{"compound": "chalcopyrite ZnSiAs2", "space_group": "I-42d", "method": "PBEsol", "melting point [K]": 1066, "experimental value": "melting point 1311 K (chalcopyrite)"}
{"compound": "VSnS4", "space_group": "P-3m1", "method": "vdW-DF", "magnetic moment [μB per atom]": 0.2}
{"compound": "Ta2VRu3B3", "space_group": "Pmma, No. 51", "method": "PBE", "largest spin moment on one atom [μB]": 0.100}
{"compound": "MnFe4Co2", "space_group": "Fmm2, No. 42", "method": "MACE-MPA-0 (machine-learned potential)", "bulk modulus [GPa]": 175}
{"compound": "BaSrF2Cl2", "space_group": "Imma, No. 74", "system": "uniaxially strained by +0.5% along [010]", "method": "PBE", "volume [Å³ per atom]": 22}
{"compound": "BaSrRu2O6", "space_group": "Amm2, No. 38", "method": "PBEsol", "volume [Å³ per atom]": 12}
{"compound": "TiZn2", "space_group": "P6_3/mmc, No. 194", "method": "r²SCAN", "magnetic moment [μB per atom]": 0.5}
{"compound": "Pt3NiAl4", "space_group": "R3, No. 146", "system": "uniaxially strained by -1.5% along [11-20]", "method": "PBE", "energy relative to the unstrained cell [meV/atom]": 2.045, "uniaxial stress, positive in tension [GPa]": -3.074}